Simulation summary

- Cr3InN (space group Pm-3m): MACE-MPA-0 (machine-learned potential) volume 12.1 Å³ per atom
- Ga3P2As (space group P3m1): PW91 mean electron mass 0.09 electron masses